DFT results

[RPBE//r2SCAN+rVV10] fluorinated wurtzite ZnO (10-10) surface carrying 11.9 F atoms per nm², etch step HBr(g) → Br (on 2 Zn) + H (on 1 O), with the surface's O-Zn formed, and F-Zn and O-Zn parted (HBr splitting its H-Br bond, starting over Zn and O), computational cell spanning 1.34 nm² in the surface plane (remark: not checked against measurements; other bonds change too; the surface is metastable, as it has a lower form): ΔE of the same dissociation, separated reactants to lowest-energy product found, bonding not necessarily as in the equation = -0.56 eV
[HSE06-D3(BJ)//r2SCAN+rVV10] pristine (110) facet of rutile-phase GeO2, etch step *GeBr2 + HBr(g) → *GeBr2-Br + H (on 1 O) (HBr splitting its H-Br bond; once the site has reacted with 2 HBr), computational cell spanning 1.07 nm² in the surface plane (remark: not checked against measurements; an adsorbed atom ends beneath the surface; other bonds change too; sensitive to the slab's thickness): ΔE of the same dissociation, separated reactants to lowest-energy product found, bonding not necessarily as in the equation = -1.40 eV